First-principles data

1. amorphous InGaZnO4 of low density (5.53 g/cm³), O atom (neighbours Ga at 1.83 Å (which has 4 O), Zn at 2.02 Å (4 O), In at 2.11 Å (5 O); 2.98 Å from the defect) at interstitial H (charge -1; as H on metal; nearest metals Ga at 1.5 Å, Ga at 2.5 Å, Zn at 2.8 Å, Ga at 3.3 Å and Ga at 3.4 Å): r2SCAN ΔSCF (remark: not checked against measurements; a learned potential made the glass; usually not the lowest form at this charge; includes a lasting rearrangement of the glass; without the cell's charged background, about 0.2 eV higher per unit of positive charge) oxygen 1s core-level binding energy minus its mean value in the film without defects -0.04 eV